DFT results

dolomite-type BaB2TiO6 (R-3) by LDA (remark: doubtful: it includes the strain energy of another functional's geometry) -> formation energy -3.14 eV per atom
Al3Ga2Sb4As (R3m) by GGA-PBEsol (remark: doubtful: it includes the strain energy of another functional's geometry) -> formation energy -0.16 eV per atom